Formula; Space group; Theory; Average volume per atom [A^3/atom]
Li10Hf2MoN8; P21/m, #11; r2SCAN; 9.8